CH3CH2I on F-precovered Ir(111) (11.6 F/nm²), simulation cell of 1.03 nm² in the surface plane
functional: rev-vdW-DF2
shortest bond from adsorbate I to surface Ir: 2.73 Å
longest C-H bond length within the adsorbate: 1.11 Å
C-C bond length within the adsorbate: 1.50 Å
C-I bond length within the adsorbate: 2.27 Å